First-principles data

O substituting for C in C [I41/amd] (under -1% of biaxial strain in the (001) plane, 1 in 32) was studied in DFT-PBEsol (remark: doubtful), where its substitutional energy equals 5.35 eV.

Ti3AlO6 [#146] was studied in MACE-MPA-0 (machine-learned potential), where its V/N equals 10.2 Å³ per atom.

Within PET-OMat-S (machine-learned potential), the point defect Bi_Zr (site 2 of 2) in HfZr3O8 [#25] (site fraction 1/6) is found to have a substitutional energy of 7.91 eV.

Sc3AlN4 [#215] was studied in DFT-PBEsol, where its highest phonon frequency at q = 0 for the cell used in the calculation equals 627.6 cm-1 and its enthalpy of mixing ΔH_mix from the F-43m end members AlN and ScN equals 70.86 meV atom⁻¹.

an Al5P4As(11-20) slab [#160] (slab thickness = 7.9 Å) was studied in HSEsol, where its IP equals 6.16 eV.

a t-ZrO2(100) slab (slab thickness = 9.0 Å) was studied in PET-OMAD-S (machine-learned potential), where its E_surf equals 1.52 J m⁻². Experimentally, ZrO2 (tetragonal, P42/nmc) has a mean surface energy of 0.9 J/m² (powder, nanostructure, surface enthalpy, nanocrystalline, area from XRD crystallite size, oxide melt solution calorimetry).

Within DFT-PBEsol, a TiGe2O6(001) slab [#5] (slab thickness = 5.8 Å) is found to have an IP of 7.19 eV.

Within DFT-r2SCAN, a TiRu2Cu(110) slab [#123] (slab thickness = 4.3 Å) (remark: doubtful: it includes the strain energy of another functional's geometry) is found to have an E_surf of 2.01 J m⁻².